r²SCAN+rVV10 run on Cs2Sn2O3 (I213, #199) finished: dn_avg/dP = 28.90 10⁻³ per GPa, largest stress-optical coefficient = 20.9 per TPa, largest longitudinal-mode acousto-optic figure of merit = 37.66 10⁻¹⁵ s³/kg, largest Brillouin scattering figure of merit n⁷p²/ρv = 366.9 10⁻⁹ m² s/kg
r²SCAN+rVV10 run on gamma′-V2O5 finished: dn_avg/dP = 42.91 10⁻³ per GPa, largest stress-optical coefficient = 28.1 per TPa, largest longitudinal-mode acousto-optic figure of merit = 81 10⁻¹⁵ s³/kg, largest Brillouin scattering figure of merit n⁷p²/ρv = 2452.7 10⁻⁹ m² s/kg
r²SCAN+rVV10 run on RbTl3(TeO3)2 (P21) finished: dn_avg/dP = 54.11 10⁻³ per GPa, largest stress-optical coefficient = 61.8 per TPa, largest longitudinal-mode acousto-optic figure of merit = 181.5 10⁻¹⁵ s³/kg, largest Brillouin scattering figure of merit n⁷p²/ρv = 1013.6 10⁻⁹ m² s/kg
DFT (r2SCAN) run on Cs3BeI4Br (I4/mcm) finished: dn_avg/dP = 57.96 10⁻³ per GPa, largest stress-optical coefficient = 13.55 per TPa, largest longitudinal-mode acousto-optic figure of merit = 62.02 10⁻¹⁵ s³/kg, largest Brillouin scattering figure of merit n⁷p²/ρv = 328.4 10⁻⁹ m² s/kg
r²SCAN+rVV10 run on RbAuBr4 (P21/c, #14) finished: dn_avg/dP = 102.11 10⁻³ per GPa, largest stress-optical coefficient = 159.62 per TPa, largest longitudinal-mode acousto-optic figure of merit = 690.14 10⁻¹⁵ s³/kg, largest Brillouin scattering figure of merit n⁷p²/ρv = 3664 10⁻⁹ m² s/kg
DFT (r2SCAN) run on Na3BP2 (P21/c, #14) finished: dn_avg/dP = 17.75 10⁻³ per GPa, largest stress-optical coefficient = 85.61 per TPa, largest longitudinal-mode acousto-optic figure of merit = 26.74 10⁻¹⁵ s³/kg, largest Brillouin scattering figure of merit n⁷p²/ρv = 1317.8 10⁻⁹ m² s/kg
DFT (r2SCAN) run on CaGeO3 perovskite (Pnma, #62) finished: dn_avg/dP = -4.05 10⁻³ per GPa, largest stress-optical coefficient = 2.92 per TPa, largest longitudinal-mode acousto-optic figure of merit = 2.06 10⁻¹⁵ s³/kg, largest Brillouin scattering figure of merit n⁷p²/ρv = 84.0 10⁻⁹ m² s/kg
r²SCAN+rVV10 run on RbHS (P21/m, #11) finished: dn_avg/dP = 31.20 10⁻³ per GPa, largest longitudinal-mode acousto-optic figure of merit = 24.81 10⁻¹⁵ s³/kg, largest Brillouin scattering figure of merit n⁷p²/ρv = 251.3 10⁻⁹ m² s/kg
r²SCAN+rVV10 run on SrBr2 (Pnma, #62) finished: dn_avg/dP = 24.58 10⁻³ per GPa, largest stress-optical coefficient = 11.8 per TPa, largest longitudinal-mode acousto-optic figure of merit = 22.81 10⁻¹⁵ s³/kg, largest Brillouin scattering figure of merit n⁷p²/ρv = 320.3 10⁻⁹ m² s/kg
r²SCAN+rVV10 run on Tl3(BH4)Br2 (Imm2, #44) finished: dn_avg/dP = 51.81 10⁻³ per GPa, largest stress-optical coefficient = 176 per TPa, largest longitudinal-mode acousto-optic figure of merit = 196.82 10⁻¹⁵ s³/kg, largest Brillouin scattering figure of merit n⁷p²/ρv = 1983.5 10⁻⁹ m² s/kg
r²SCAN+rVV10 run on monoclinic K2TeBr6 finished: dn_avg/dP = 78.49 10⁻³ per GPa, largest stress-optical coefficient = 90.66 per TPa, largest longitudinal-mode acousto-optic figure of merit = 264.6 10⁻¹⁵ s³/kg, largest Brillouin scattering figure of merit n⁷p²/ρv = 1464.7 10⁻⁹ m² s/kg
r²SCAN+rVV10 run on CsCl-type CsI (Pm-3m) finished: dn_avg/dP = 42.35 10⁻³ per GPa, largest stress-optical coefficient = 15.11 per TPa, largest longitudinal-mode acousto-optic figure of merit = 38.5 10⁻¹⁵ s³/kg